DFT results

Formula	Symmetry	Case	Method	Remark	Result
rutile TiO$_2$	P4$_2$/mnm	-1.5% equibiaxial strain in (110)	vdW-DF2	-	elastic strain energy 8.693 meV/atom; average of the two in-plane principal stresses (tension taken as positive) -8.604 GPa
Ba2TiSnO6	P4/mmm	+2% biaxial strain in the (110) plane, other dimensions held	r2SCAN	-	elastic strain energy 11.75 meV/atom; average of the two in-plane principal stresses (tension taken as positive) 7.111 GPa
cristobalite-type BPO4	I-4	+0.75% biaxial strain in the (001) plane	PBEsol	-	elastic strain energy 0.224 meV/atom; average of the two in-plane principal stresses (tension taken as positive) 0.620 GPa
BN	Fmm2	-2.4% axial strain in the [100] direction	HSE06	doubtful: it includes the strain energy of another functional's geometry	elastic strain energy 7.272 meV/atom
BiSbS$_3$	-	2D sheet, in-plane strain: +1.5%, biaxial	PBE	-	elastic strain energy 3.404 meV/atom; average in-plane stress σ$_{2D}$ (+ tensile, − compressive) 1.348 N/m
chalcopyrite NaPN$_2$	-	-0.8% equibiaxial strain in (001)	PBEsol	-	elastic strain energy 0.961 meV/atom; average of the two in-plane principal stresses (tension taken as positive) -1.694 GPa
LaSb$_2$	Cmce	-1.2% equibiaxial strain in (001)	PET-OMat-S (machine-learned potential)	-	elastic strain energy 3.155 meV/atom; average of the two in-plane principal stresses (tension taken as positive) -1.401 GPa
ordered MoSe$_{0.25}$Te$_{1.75}$	Pm	-0.8% equibiaxial strain in (001)	rev-vdW-DF2	-	elastic strain energy 1.654 meV/atom; average of the two in-plane principal stresses (tension taken as positive) -1.277 GPa
YAl$_3$O$_6$	R3	+1.6% axial strain in the [0001] direction	r2SCAN	-	elastic strain energy 2.111 meV/atom; uniaxial stress (tension positive) 4.750 GPa
Ce$_3$Tl	Pm-3m	+3% equibiaxial strain in (001)	SevenNet-0 (machine-learned potential)	-	elastic strain energy 6.420 meV/atom; average of the two in-plane principal stresses (tension taken as positive) 0.881 GPa
ordered SrHf$_{0.5}$Ti$_{0.5}$O$_3$	Amm2	+0.75% equibiaxial strain in (001)	r2SCAN	-	elastic strain energy 1.418 meV/atom; average of the two in-plane principal stresses (tension taken as positive) 2.532 GPa
SnTiS$_2$Se$_2$	P3m1	+0.5% equibiaxial strain in (0001)	LDA	-	elastic strain energy 0.380 meV/atom; average of the two in-plane principal stresses (tension taken as positive) 0.762 GPa
SnPtSe$_4$	-	2D sheet, in-plane strain: +1.2%, biaxial	PET-OMat-S (machine-learned potential)	-	elastic strain energy 2.974 meV/atom; average in-plane stress σ$_{2D}$ (+ tensile, − compressive) 0.929 N/m
Cu2ZnSnS4	I-4	+1% uniaxial strain along [001]	PBEsol	-	elastic strain energy 0.293 meV/atom; uniaxial stress (tension positive) 0.530 GPa
Bi$_3$InS$_3$Se$_3$	R3m	+1% equibiaxial strain in (001)	PET-MAD-S 1.6+D3(BJ) (machine-learned potential)	-	elastic strain energy 1.472 meV/atom; average of the two in-plane principal stresses (tension taken as positive) 0.886 GPa
ordered Zr$_{0.125}$Ti$_{0.875}$N	C2/m	(001) plane strained biaxially by +1%, remaining dimensions unchanged	PET-OMat-S (machine-learned potential)	-	elastic strain energy 3.633 meV/atom; average of the two in-plane principal stresses (tension taken as positive) 5.741 GPa